DFT results

Q: What does HSE06 give for the (110) surface plane of calcium copper arsenide CaCuAs (I4_1md) (4.3 Å film)?
A: The VBM depth below vacuum is 4.2 eV.